Computed values

| Compound | Symmetry | Case | Functional | Bulk modulus [GPa] |
|---|---|---|---|---|
| tetragonal AlBP2 | P-4m2 | -2.25% isotropic strain within the (110) plane | DFT-PBEsol | 128 |